hybrid DFT (HSE06) predicts that a vanadium-for-silicon substitution complexed with a phosphorus-for-carbon substitution in 4H-silicon carbide has a net spin magnetic moment ms at defect charge +2 of 0 μB, a net spin magnetic moment ms at defect charge +1 of 1 μB and a net spin magnetic moment ms at defect charge 0 of 2 μB.